First-principles data

We ran rev-vdW-DF2 on the reaction N2* → 2 N* on Cu(111) (remark: this method missed its lab check) and found that its activation barrier from the adsorbed reactant is 3.81 eV and its energy of the transition state relative to the gas-phase reactant is 3.74 eV.

We ran optB88-vdW//rev-vdW-DF2 on SiH3Br(ads) → SiH2Br(ads) + H(ads) on Si-terminated TaSi2(10-12) (remark: the same calculation in rev-vdW-DF2 missed its lab check; it probably has a faster way to split) and found that its activation barrier from the adsorbed reactant is 0.61 eV and its energy of the transition state relative to the gas-phase reactant is 0.19 eV.

We ran RPBE//rev-vdW-DF2 on the Ni(PF3)* → Ni* + PF3* step on aluminum/nickel-terminated NiAl(110) (remark: an earlier saddle may be higher; the saddle is mainly another motion than the bond's breaking) and found that its activation barrier from the adsorbed reactant is 1.04 eV.

We ran r2SCAN+rVV10//rev-vdW-DF2 on *SiF2 → *SiF + *F on the Si/Ti-terminated Ti5Si3(0001) facet (remark: the same calculation in rev-vdW-DF2 missed its lab check; run without spin, with rev-vdW-DF2's change with spin added; the program warned about an electronic state; the barrier may be too low, as DFT didn't follow the whole path) and found that its activation barrier from the adsorbed reactant is 0.65 eV and its energy of the transition state relative to the gas-phase reactant is -2.41 eV.

When SiH3SiH2* → SiH3* + SiH2* on W(110) is calculated with r2SCAN+rVV10//rev-vdW-DF2 (remark: the same calculation in rev-vdW-DF2 missed its lab check; an adsorbate has partly split; the path may rise further; the barrier may be far too high, as the path may not begin at the reactant's lowest pose; only an estimate, as no saddle converged; further bonds break past the saddle), the activation barrier from the adsorbed reactant is 2.50 eV.

We ran rev-vdW-DF2 on CH3CH* → CH3* + CH* on Ni(111) (remark: this method missed its lab check) and found that its activation barrier from the adsorbed reactant is 0.94 eV.

We ran optB88-vdW//rev-vdW-DF2 on CO* dissociation to C* and O* on the N/Ti termination of TiN(100) (remark: the same calculation in rev-vdW-DF2 missed its lab check) and found that its activation barrier from the adsorbed reactant is 1.62 eV and its energy of the transition state relative to the gas-phase reactant is 0.73 eV.

When the surface reaction CCCCC(a) → CCC(a) + C2(a) over Si-terminated IrSi(011) (axes b < a < c) is calculated with rev-vdW-DF2 (remark: this method missed its lab check), the activation barrier from the adsorbed reactant is 1.33 eV.

We ran optB88-vdW//rev-vdW-DF2 on the reaction CH3OH* → CH3* + OH* on Si-terminated tetragonal MoSi2(112) (remark: the same calculation in rev-vdW-DF2 missed its lab check) and found that its activation barrier from the adsorbed reactant is 0.80 eV and its energy of the transition state relative to the gas-phase reactant is 0.10 eV.

When the reaction CHCHO* → HCO* + CH* on Rh(211) is calculated with rev-vdW-DF2 (remark: this method missed its lab check), the activation barrier from the adsorbed reactant is 0.83 eV.

We ran r2SCAN+rVV10//rev-vdW-DF2 on the fragmentation of adsorbed SiClCH3 into CH3 and SiCl adspecies on Si-terminated NiSi2(111) (remark: the same calculation in rev-vdW-DF2 missed its lab check) and found that its activation barrier from the adsorbed reactant is 1.31 eV.

We ran rev-vdW-DF2 on CCHCHCHCCHC* → CCHCHCHC* + CHC* on Ir(111) (remark: this method missed its lab check) and found that its activation barrier from the adsorbed reactant is 1.61 eV.

We ran optB88-vdW//rev-vdW-DF2 on the splitting of Al(CH3)3* into Al(CH3)2* and CH3* on the aluminum-terminated (001) face of theta-CuAl2 after preadsorption of 5.5 chlorine atoms per square nanometer (1.46 nm² cell) (remark: the same calculation in rev-vdW-DF2 missed its lab check on clean surfaces' barriers; the surface itself rearranges; the layer rearranges into a higher form than its reference, and a lower one may exist) and found that its activation barrier from the adsorbed reactant is 0.49 eV and its energy of the transition state relative to the gas-phase reactant is -0.48 eV.

When the reaction H2* → 2 H* on Mo(321) is calculated with rev-vdW-DF2 (remark: this method missed its lab check; it probably has a faster way to split), the activation barrier from the adsorbed reactant is 0.04 eV and the energy of the transition state relative to the gas-phase reactant is -0.40 eV.

When CH3CH2CH(ads) → CH3CH2C(ads) + H(ads) on the Ru(10-15) surface is calculated with rev-vdW-DF2 (remark: this method missed its lab check), the activation barrier from the adsorbed reactant is 0.11 eV.

When CH2CHC* dissociation into CH2* and CHC* on the Co/Si-terminated CoSi(100) surface is calculated with rev-vdW-DF2 (remark: this method missed its lab check), the activation barrier from the adsorbed reactant is 1.49 eV.

When SiH2I2* → SiHI2* + H* on the Ni/Si-terminated NiSi(010) surface (lattice parameters b < a < c) is calculated with optB88-vdW//rev-vdW-DF2 (remark: the same calculation in rev-vdW-DF2 missed its lab check), the activation barrier from the adsorbed reactant is 0.06 eV and the energy of the transition state relative to the gas-phase reactant is -1.12 eV.

We ran r2SCAN+rVV10//rev-vdW-DF2 on the reaction chain-C6* → 2 CCC* on Si-terminated PtSi(011) (axes b < a < c) (chain-C6: a chain of bare carbon atoms) (remark: the same calculation in rev-vdW-DF2 missed its lab check) and found that its activation barrier from the adsorbed reactant is 2.11 eV.

We ran rev-vdW-DF2 on the fragmentation Ta(CH3OH)(CH3O)(NH)(a) → Ta(CH3O)(NH)(a) + CH3OH(a) on (10-11)-oriented ε-TaN with nitrogen termination (remark: this method missed its lab check) and found that its activation barrier from the adsorbed reactant is 0.61 eV.

We ran optB88-vdW//rev-vdW-DF2 on the surface reaction SiFN(CH3)2_ads → N(CH3)2_ads + SiF_ads on CoSi2(111), Si termination (remark: the same calculation in rev-vdW-DF2 missed its lab check) and found that its activation barrier from the adsorbed reactant is 0.57 eV.

When C2H4* → 2 CH2* on the Si-terminated TiSi(210) surface (b < c < a) is calculated with RPBE//rev-vdW-DF2, the activation barrier from the adsorbed reactant is 1.23 eV and the energy of the transition state relative to the gas-phase reactant is 1.23 eV.

When the reaction Hf(HN(CH3)2)(N(CH3)2)(NH)* → Hf(N(CH3)2)(NH)* + HN(CH3)2* on Hf/N-terminated HfN(100) is calculated with RPBE//rev-vdW-DF2 (remark: the program warned about an electronic state), the activation barrier from the adsorbed reactant is 0.77 eV.

When the decomposition of adsorbed cyclo[CH(SiH)CHCHCHCH] to adsorbed cyclo[CH(Si)CHCHCHCH] and adsorbed H on Si-terminated RhSi(011) (MnP structure type, cell axes b < a < c) is calculated with r2SCAN+rVV10//rev-vdW-DF2 (remark: the same calculation in rev-vdW-DF2 missed its lab check), the activation barrier from the adsorbed reactant is 0.56 eV.

When the reaction Ru(Me-amd)2* → Ru(Me-amd)* + Me-amd* on Ru/Si-terminated CsCl-type RuSi(110) (Me-amd: N,N'-dimethylacetamidinate) is calculated with rev-vdW-DF2 (remark: this method missed its lab check; the barrier may be far too high, as the path may not begin at the reactant's lowest pose), the activation barrier from the adsorbed reactant is 1.12 eV.

We ran optB88-vdW//rev-vdW-DF2 on CH4(ads) → CH3(ads) + H(ads) on Al-terminated Al3Ti(110) (remark: the same calculation in rev-vdW-DF2 missed its lab check) and found that its activation barrier from the adsorbed reactant is 1.71 eV and its energy of the transition state relative to the gas-phase reactant is 1.55 eV.

We ran r2SCAN+rVV10//rev-vdW-DF2 on SiH3SiH2(ads) → SiH3(ads) + SiH2(ads) on C49-TiSi2(021) (Si termination, a < c < b) (remark: the same calculation in rev-vdW-DF2 missed its lab check) and found that its activation barrier from the adsorbed reactant is 0.50 eV.

We ran r2SCAN+rVV10//rev-vdW-DF2 on *AlH(CH2CHCH2) → *Al(CH2CHCH2) + *H on the Al/Rh-terminated RhAl(110) facet (remark: the same calculation in rev-vdW-DF2 missed its lab check) and found that its activation barrier from the adsorbed reactant is 0.04 eV.

When SiI3N(C(CH3)(NCH(CH3)2))(CH(CH3)2)* → iPr-amd* + SiI3* on the Ni-terminated δ-Ni2Si(100) surface (axes b < a < c) (iPr-amd: N,N'-diisopropylacetamidinate) is calculated with RPBE//rev-vdW-DF2 (remark: a lower, chelated state may have been missed; the path may rise further; only an estimate, as no saddle converged; further bonds break past the saddle; the reactant is unbound in this method, so this means little), the activation barrier from the adsorbed reactant is 0.03 eV.

When *WO(OH)Cl2 → *WOCl2 + *OH on the Si-terminated (112) facet of tetragonal-phase WSi2 is calculated with r2SCAN+rVV10//rev-vdW-DF2 (remark: the same calculation in rev-vdW-DF2 missed its lab check; the surface itself rearranges), the activation barrier from the adsorbed reactant is 0.02 eV.

When the formation of MoOCl3* and N* from MoONCl3* on the Mo/N-terminated β-Mo2N(001) slab is calculated with r2SCAN+rVV10//rev-vdW-DF2 (remark: the same calculation in rev-vdW-DF2 missed its lab check; the saddle has no imaginary mode on a rigid slab; the program warned about an electronic state), the activation barrier from the adsorbed reactant is 1.69 eV.